Calculated properties

## W2Ru3Ir3 [P-6m2], Ta substituting for W (site 1 of 2), 1 in 6
HISS results
electronic DOS in a window of about ±0.4 eV centered on the Fermi energy: 0.287 states/eV per atom

## Ir7Ru9 [P3m1]
DFT (PBEsol) results
electronic DOS in a window of about ±0.4 eV centered on the Fermi energy: 0.907 states/eV per atom

## Sc4PTeS2 [Imma]
SOGGA results
electronic DOS in a window of about ±0.4 eV centered on the Fermi energy: 0.500 states/eV per atom

## Hf2C [Fd-3m]
r²SCAN+SOC results
electronic DOS in a window of about ±0.4 eV centered on the Fermi energy: 0.373 states/eV per atom

## Ni9TaSb2 [P4/mmm], W at the Ta position (WTa), 1 in every 4 substituted
SOGGA results
electronic DOS in a window of about ±0.4 eV centered on the Fermi energy: 0.718 states/eV per atom

## CuIr3 [P4/mmm], neutral antisite Ir on the Cu sublattice (IrCu), supercell of 32 atoms
DFT (PBEsol) results
electronic DOS in a window of about ±0.4 eV centered on the Fermi energy: 0.869 states/eV per atom

## ScMoCr4 [F-43m]
rMS-RPBEl results
electronic DOS in a window of about ±0.4 eV centered on the Fermi energy: 0.711 states/eV per atom

## Au2RhSc [I-4m2], Cu at the Au position (CuAu) (site 2 of 2), 1 in every 16 substituted
HSE12 results
electronic DOS in a window of about ±0.4 eV centered on the Fermi energy: 0.293 states/eV per atom

## Ti4Ba3O9 [R-3m]
r²SCAN-L results
electronic DOS in a window of about ±0.4 eV centered on the Fermi energy: 0.385 states/eV per atom
electron spin polarization in an energy window around E_F: 46.48 %
maximum spin magnetic moment on a single atom: 0.787 μB

## CuSc4Te [P21/m]
DFT (LDA) results
electronic DOS in a window of about ±0.4 eV centered on the Fermi energy: 1.194 states/eV per atom

## Mo2Sc2B3 [P-1]
r²SCAN+D3(BJ) results
electronic DOS in a window of about ±0.4 eV centered on the Fermi energy: 0.445 states/eV per atom

## CoSn2 [I4/mcm], Hf substituting for Co, 1 in 8
HSE12 results
electronic DOS in a window of about ±0.4 eV centered on the Fermi energy: 0.328 states/eV per atom

## FeSc3Si3 [C2/m], Ta at the Sc position (TaSc) (10-fold site), 1 in every 18 substituted
optB88-vdW results
electronic DOS in a window of about ±0.4 eV centered on the Fermi energy: 0.656 states/eV per atom

## AuPd2Pt9 [P4/mmm], Zn at the Pt position (ZnPt) (site 3 of 4), 1 in every 36 substituted
DFT (r2SCAN) results
electronic DOS in a window of about ±0.4 eV centered on the Fermi energy: 1.299 states/eV per atom

## SnSTe [I41md], As substituting for Te, 1 in 8
PBEsol+D3(BJ) results
electronic DOS in a window of about ±0.4 eV centered on the Fermi energy: 0.337 states/eV per atom

## Ta2CaBaO6 [P4/mmm], neutral O vacancy (VO) (6-fold site), supercell of 30 atoms
r²SCAN+rVV10 results
electronic DOS in a window of about ±0.4 eV centered on the Fermi energy: 0.241 states/eV per atom

## GaInCa2N2 [P4mm], Al at the Ga position (AlGa), 1 in every 4 substituted
DFT (PBEsol) results
electronic DOS in a window of about ±0.4 eV centered on the Fermi energy: 0.118 states/eV per atom

## six-layer hexagonal RuBaO3, Y at the Ba position (YBa) (site 1 of 2), 1 in every 6 substituted
DFT (PBEsol) results
electronic DOS in a window of about ±0.4 eV centered on the Fermi energy: 0.617 states/eV per atom

## Sc4CNO2 [I4/mmm]
GAM results
electronic DOS in a window of about ±0.4 eV centered on the Fermi energy: 0.217 states/eV per atom

## ZnAu4Mg2Ba [R-3m], Al at the Mg position (AlMg), Al doping level: 12.5%
DFT (r2SCAN) results
electronic DOS in a window of about ±0.4 eV centered on the Fermi energy: 0.360 states/eV per atom

## Bi3Ca9N2 [P-3m1], neutral Ca vacancy (VCa) (13-fold site), supercell of 28 atoms
DFT (r2SCAN) results
remark: doubtful: the average over energy may be far from the value at the Fermi level itself, and can even change the other way
electronic DOS in a window of about ±0.4 eV centered on the Fermi energy: 0.128 states/eV per atom

## Ga6Ni2Co [P-3m1]
DFT (r2SCAN) results
electronic DOS in a window of about ±0.4 eV centered on the Fermi energy: 0.490 states/eV per atom

## YCoGe [P4/nmm], neutral Ge vacancy, 24-atom cell
N12 results
electronic DOS in a window of about ±0.4 eV centered on the Fermi energy: 0.854 states/eV per atom

## Zn4Pd2Ba3 [C2/m], Mg at the Zn position (MgZn) (next to 1 Pd and 2 Zn), 1 in every 12 substituted
hybrid DFT (HSE06) results
electronic DOS in a window of about ±0.4 eV centered on the Fermi energy: 0.547 states/eV per atom